m-ZrO₂, Cl–F defect pair (Cl_O–Fᵢ), charge -1, spin 1/2, on the O site with 3 Zr at a mean 2.09 Å, about C1 symmetry, nucleus: Zr with 6 O at 2.12 to 2.30 Å and 1 Cl at 2.48 Å, with the most spin by PBEsol on HSE06 geometries (remark: not checked against measurements) → quadrupole coupling eQVzz/h of ⁹¹Zr -24.1 MHz
ordered Hf₀.₅Zr₀.₅O₂ (space group Pc), W–vacancy defect pair (W_Hf–V_O), polar orthorhombic phase, Hf and Zr in alternate (001) planes, charge -1, spin 1/2, on the O site with 1 Hf and 2 Zr at a mean 2.11 Å, about C1 symmetry, nucleus: Zr with 6 O at 2.15 to 2.40 Å and 1 W at 2.81 Å, 2.81 Å from the atom with the most spin by PBEsol on HSE06 geometries (remark: not checked against measurements; this charge is never the stable one; the ground state is unsure) → quadrupole coupling eQVzz/h of ⁹¹Zr -48.0 MHz